DFT results

With r2SCAN, we obtain for a (231) slab of In4La9 (I4/m) a specific surface energy of 0.9 J/m^2.